TASK run on V_O–2H complex near the interface of a-HfO₂ on a-InGaZn₄O₇, 0.6 Å into the amorphous InGaZn4O7 from interface 1 (remark: one site in one model; a metastable level in HSE06; the glass itself may hold the carrier; the same calculation in HSE06 missed its lab check) finished: trap energy ET − EV for the +1/0 transition, with respect to the a-InGaZn₄O₇ valence band = 0.63 eV